First-principles data

HISS run on monoclinic zirconium oxide, tellurium substitutional on oxygen (Te_O), oxygen site having 3 zirconium neighbours, mean distance 2.09 Å, excess of spin-up over spin-down worth 0 μB at charge +8 and 1 μB at charge +7 (remark: it has rearranged away from the named sites; one charge is never the lowest (negative U); an unsure charge correction; one vibration describes it poorly; such values missed their lab check) finished: Huang Rhys factor (charge +8, from the geometry of charge +7) = 64, effective phonon energy (charge +8, along the +8/+7 configuration coordinate) = 36 meV, Huang Rhys factor (charge +7, from the geometry of charge +8) = 75, effective phonon energy (charge +7, along the +8/+7 configuration coordinate) = 30 meV, emission width at 0 K (electron capture at charge +8) = 0.40 eV
PBEsol on r2SCAN+rVV10 geometries run on free-standing (110) film of 16 cation layers cut from zinc blende (F-43m) GaN, bare slab, Miller indices for a 4.5 × 4.5 × 4.5 Å cell (remark: not checked against measurements) finished: surface energy (mean of both faces) = 1.94 J/m2, energy relative to the bulk wurtzite (P63mc) phase = 228.3 meV per cation, energy of the crystal that it was cut from relative to the bulk wurtzite (P63mc) phase = 11.9 meV per cation, magnitude of the difference between its faces' vacuum levels = 0.00 eV
rev-vdW-DF2 run on Ta(CH3)(NH)Cl2 adsorbed on N-terminated ε-TaN(10-11) (remark: some starts fell apart, so it may be short-lived) finished: shortest bond from adsorbate Ta to surface N = 2.26 Å, shortest bond from adsorbate Ta to surface Ta = 2.92 Å, shortest bond from adsorbate Cl to surface Ta = 2.47 Å, shortest bond from adsorbate N to surface Ta = 2.10 Å, Ta-C bond length within the adsorbate = 2.16 Å, longest C-H bond length within the adsorbate = 1.11 Å
HSE06 on r2SCAN+rVV10 geometries run on layered hexagonal (held flat) GaN with Sc on 33.3% of the cation sites, clamped to the wurtzite phase's (0001) plane at +3% biaxial strain, one quasi-random Ga32Sc16N48 cell (remark: not checked against measurements) finished: energy relative to the wurtzite film = 186.3 meV per formula unit